Crystal & Symmetry & Functional & ion-clamped dielectric constant \\
\hline
MgGa2S4 & C2/c & revPBE & 5.39 \\